| formula | space group | functional | maximum thickness-shear electromechanical coupling coefficient k² [%] | maximum clamped-film piezoelectric constant e<sub>31</sub>,f [C/m²] | largest piezoelectric energy harvesting (PEH) figure of merit [GPa] |
|---|---|---|---|---|---|
| Al1 Fe1 S7 Sm3 | P6<sub>3</sub>, no. 173 | r2SCAN and PBEsol+U | 6.0 | 0.65 | 2.5 |
| As1 P1 Si1 Zn1 | Cc, no. 9 | DFT-r2SCAN | 0.1 | 0.13 | 0.2 |